ordered Hf0.75Ti0.25As in P3m1, #156 by PBEsol → density of states within about 0.4 eV of the Fermi level 0.354 states/eV per atom
Cu5S4 in I-42m, #121 by PBEsol → density of states within about 0.4 eV of the Fermi level 0.630 states/eV per atom
Al2CoCuIr2Ti2 in P-4m2, #115, neutral vacancy on the Ir sublattice (V_Ir) (site 2 of 2), periodic cell with 32 atoms by PBEsol → density of states within about 0.4 eV of the Fermi level 0.590 states/eV per atom, spin polarisation near the Fermi level 14.65 %, net spin moment of the cell 3.943 μB, largest spin moment on one atom 1.085 μB
AgAlGaPd6 in Fmm2, #42 by r2SCAN → density of states within about 0.4 eV of the Fermi level 0.338 states/eV per atom, shear modulus (Hill average) 45.56 GPa, Young's modulus (Hill average) 125.0 GPa, energy of mixing from Pd6AgAl2 and Pd6AgGa2 in the Fmmm structure 0.613 meV/atom, Poisson's ratio (Hill average) 0.371, longitudinal speed of sound in a polycrystal 4.615 km/s
MoTa5 in P-3m1, #164 by BEEF-vdW → density of states within about 0.4 eV of the Fermi level 1.124 states/eV per atom
C2MoSiTi2 in P3m1, #156, neutral Mo-on-Ti antisite (Mo_Ti) (site 3 of 4), periodic cell with 48 atoms by GAM → density of states within about 0.4 eV of the Fermi level 0.423 states/eV per atom
AgCu2Ni3Sn2 in P-4m2, #115, neutral Cu-on-Sn antisite (Cu_Sn), periodic cell with 32 atoms by r²SCAN+rVV10 → density of states within about 0.4 eV of the Fermi level 0.480 states/eV per atom
Ag3In in C2/m, #12, Zn dopant on an In site (Zn_In), 1 out of 8 by WC → density of states within about 0.4 eV of the Fermi level 0.306 states/eV per atom
Ga2In2IrSr in Pmma, #51, neutral vacancy on the Ir sublattice (V_Ir), periodic cell with 24 atoms by r2SCAN → density of states within about 0.4 eV of the Fermi level 0.284 states/eV per atom
Ge2PtZr6 in P31m, #157, neutral vacancy on the Zr sublattice (V_Zr) (4-fold site), periodic cell with 27 atoms by HSE06 → density of states within about 0.4 eV of the Fermi level 0.714 states/eV per atom
BaCa3Al8 in Cm by optPBE-vdW → density of states within about 0.4 eV of the Fermi level 0.517 states/eV per atom
PdS2Se4V2 in C2/m, #12, neutral Pd-on-S antisite (Pd_S), periodic cell with 27 atoms by SCAN+rVV10 → density of states within about 0.4 eV of the Fermi level 0.324 states/eV per atom
Al2Cu2InSc2Sn in Cmmm, #65 by PBEsol → density of states within about 0.4 eV of the Fermi level 0.448 states/eV per atom, energy of mixing from ScCuAlSn and ScCuAlIn in the Pmmm structure -5.060 meV/atom
Hf6MnSn2 in P-62m, #189, neutral vacancy on the Hf sublattice (V_Hf) (13-fold site), periodic cell with 27 atoms by r2SCAN (remark: doubtful: the average over energy may be far from the value at the Fermi level itself, and can even change the other way) → density of states within about 0.4 eV of the Fermi level 0.792 states/eV per atom
AgPdS4 in P2/c, #13 by WC → density of states within about 0.4 eV of the Fermi level 0.515 states/eV per atom
S3TeVW in P3m1, #156, neutral vacancy on the S sublattice (v_S) (site 5 of 6), periodic cell with 36 atoms by r²SCAN+D3(BJ) → density of states within about 0.4 eV of the Fermi level 0.267 states/eV per atom, spin polarisation near the Fermi level 6.09 %, net spin moment of the cell 7.885 μB, largest spin moment on one atom 1.681 μB
Al8LaMg3 in P3, #143 by WC → density of states within about 0.4 eV of the Fermi level 0.424 states/eV per atom
CuSn2SeS3 in R-3m, neutral C interstitial, 28-atom cell by PBEsol → density of states within about 0.4 eV of the Fermi level 0.224 states/eV per atom
BaHO2V in P4/mmm, #123 by r²SCAN+D3(BJ)-ATM → density of states within about 0.4 eV of the Fermi level 0.267 states/eV per atom, spin polarisation near the Fermi level 99.85 %, largest spin moment on one atom 1.574 μB
AuC3Ta4 in P63/mmc, #194 by WC → density of states within about 0.4 eV of the Fermi level 0.391 states/eV per atom
Cu2Ga7Y3 in R-3m, #166 by r²SCAN+SOC → density of states within about 0.4 eV of the Fermi level 0.316 states/eV per atom
Ba2Ga4PtZn3 in P-4m2, #115, Ag dopant on a Pt site (Ag_Pt), 1 out of 4 by r²SCAN+SOC → density of states within about 0.4 eV of the Fermi level 0.467 states/eV per atom
Ge2Si8VW4 in Fmm2, #42, neutral vanadium-on-Ge antisite, periodic cell with 45 atoms by HSE06 → density of states within about 0.4 eV of the Fermi level 0.180 states/eV per atom
Ag5CuMg2 in Pbam, #55, neutral Mg self-interstitial (Mg_i), periodic cell with 32 atoms by HSE06 → density of states within about 0.4 eV of the Fermi level 0.231 states/eV per atom
Hf2Co3Si4 in P21/c, neutral Hf vacancy, 36-atom cell by HSE06 → density of states within about 0.4 eV of the Fermi level 0.311 states/eV per atom
BiP3Pd8 in Cm, #8 by r2SCAN → density of states within about 0.4 eV of the Fermi level 0.343 states/eV per atom
Pt5SSe9 in P3m1, neutral Se vacancy (site 9 of 9), 60-atom cell by r2SCAN → density of states within about 0.4 eV of the Fermi level 0.212 states/eV per atom
Rh7Ta in Fm-3m, #225 by r²SCAN+D3(BJ)-ATM → density of states within about 0.4 eV of the Fermi level 0.991 states/eV per atom
B2 InPd by r²SCAN+rVV10 → density of states within about 0.4 eV of the Fermi level 0.314 states/eV per atom
delta-Al3Ni2, Ag dopant on a Ni site (Ag_Ni), 1 out of 12 by r2SCAN → density of states within about 0.4 eV of the Fermi level 0.258 states/eV per atom
Pd9PtZn2 in P4/mmm, #123 by r2SCAN → density of states within about 0.4 eV of the Fermi level 1.051 states/eV per atom
Al2Ta in Pnma, #62, neutral interstitial O (O_i), periodic cell with 24 atoms by HISS → density of states within about 0.4 eV of the Fermi level 0.287 states/eV per atom